First-principles data

Q: What does r²SCAN give for Ac2TlIn in Fm-3m?
A: The shortest Ac–In distance is 3.57 Å and the shortest Ac–Tl distance is 3.57 Å.

Task: estimate the r²SCAN+U result for NaFeF4 in P21/c.
Answer: shortest Fe–F distance 1.87 Å and shortest Na–F distance 2.22 Å

Task: estimate the r²SCAN result for La3AgGa2 in P4/mmm, No. 123.
Answer: shortest La–Ga distance 3.20 Å and shortest La–Ag distance 3.33 Å

Task: estimate the r²SCAN+rVV10 result for CaPb2As2 in R-3m.
Answer: shortest Pb–As distance 2.84 Å and shortest Ca–As distance 3.01 Å